Computed values

Task: estimate the r2SCAN ΔSCF on r2SCAN+rVV10 geometries result for an F atom (in F5W; bonded to W; F-W 1.85 Å) of the adsorbed product of the step O-H* + WF6 → O-WF5* + HF on hydroxylated monoclinic HfO2(-111), with 2.3 terminal OH and 2.3 bridging OH per nm² (coverage 0.76 per nm²) (remark: its lab check passed, but had no case like this; the product may have lower forms).
Answer: binding energy Eb of the fluorine 1s level with respect to the vacuum level of the surface without adsorbates (calibrated to one measured line) 689.85 eV

Task: estimate the HSE06 ΔSCF on r2SCAN+rVV10 geometries result for an F atom (bonded to Si of the surface; accepting an H bond from O) of reacted XeF2 (split into FXe (on O) and F (on Si)) on a-SiO2 (4.1 OH/nm²) (0.69 nm⁻² coverage) (remark: its lab check passed, but had no case like this; one small patch, and a learned potential made the glass; the surface is metastable, as it has a lower form; other products may be lower).
Answer: binding energy Eb of the fluorine 1s level with respect to the vacuum level of the surface without adsorbates (calibrated to one measured line) 693.01 eV

Q: What does r2SCAN ΔSCF on r2SCAN+rVV10 geometries give for an F atom (in F5W; bonded to W; F-W 1.89 Å) of reacted WF6 (split into F5W (on Si) and F (on Si)) on clean NiSi(010) (Pnma setting, b the shortest axis) (0.89 nm⁻² coverage) (remark: its lab check passed, but had no case like this; the thin slab distorts; the surface is metastable, as it has a lower form; other products may be lower)?
A: The binding energy of the F 1s photoemission line (zero at the Fermi level, calibrated using one measured line) is 685.16 eV.

Task: estimate the PBEsol ΔSCF on r2SCAN+rVV10 geometries result for an F atom (bonded to Ru of the surface; one of 2 alike) of reacted XeF2 (split into Xe (on Ru) and 2 × F (on Ru)) on Ru(0001), with a quarter layer of O in hcp hollows (2×2) (coverage 0.99 per nm²) (remark: its lab check passed, but had no case like this; other products may be lower).
Answer: binding energy of the F 1s photoemission line (zero at the Fermi level, calibrated using one measured line) 682.19 eV

Q: What does PBEsol ΔSCF on r2SCAN+rVV10 geometries give for an F atom (bonded to C, and to Al of the surface) of intact adsorbed CH2F2 on a-Al2O3 (7.2 OH/nm²) (0.90 nm⁻² coverage) (remark: its lab check passed, but had no case like this; one small patch, and a learned potential made the glass; the surface is metastable, as it has a lower form)?
A: The binding energy Eb of the fluorine 1s level with respect to the vacuum level of the surface without adsorbates (calibrated to one measured line) is 693.50 eV.

Q: What does HSE06 ΔSCF on r2SCAN+rVV10 geometries give for an F atom (bonded to Ga of the surface; F-surface Ga 1.75 Å) of reacted NF3 (split into NO (with O from the slab, on O), F (on In and Zn) and 2 × F (on Ga)) on clean surface of InGaZnO4 in the amorphous phase (0.86 nm⁻² coverage) (remark: its lab check passed, but had no case like this; one small patch, and a learned potential made the glass; other products may be lower)?
A: The binding energy Eb of the fluorine 1s level with respect to the vacuum level of the surface without adsorbates (calibrated to one measured line) is 689.98 eV.

Q: What does RPBE ΔSCF on r2SCAN+rVV10 geometries give for an F atom (bonded to Si, and to Ti of the surface; one of 4 alike) of intact adsorbed SiF4 on clean (100) surface of TiN (0.86 nm⁻² coverage) (remark: its lab check passed, but had no case like this)?
A: The binding energy of the F 1s photoemission line (zero at the Fermi level, calibrated using one measured line) is 686.87 eV.

Task: estimate the r2SCAN ΔSCF on r2SCAN+rVV10 geometries result for an F atom (bonded to Si of the surface; one of 3 alike) of reacted ClF3 (split into Cl (on Si) and 3 × F (on Si)) on silicon (100) surface in the 2×1 reconstruction with one hydrogen atom bonded to each dimer atom (0.85 nm⁻² coverage) (remark: other products may be lower).
Answer: binding energy Eb of the fluorine 1s level with respect to the vacuum level of the surface without adsorbates (calibrated to one measured line) 690.72 eV

Task: estimate the r2SCAN ΔSCF on r2SCAN+rVV10 geometries result for a surface F atom (bonded to Si, and to Al of the adsorbate; 0.1 Å below the adsorbate-free surface's top heavy atom) beside reacted AlMe2(OiPr) (split into C4H10AlFO (with F from the slab, on F) and CH3 (on Si)) on β-Si3N4(0001) with 6.0 F and 6.0 NH per nm² (0.67 nm⁻² coverage) (remark: its lab check passed, but had no case like this; other products may be lower).
Answer: binding energy Eb of the fluorine 1s level with respect to the vacuum level of the surface without adsorbates (calibrated to one measured line) 693.22 eV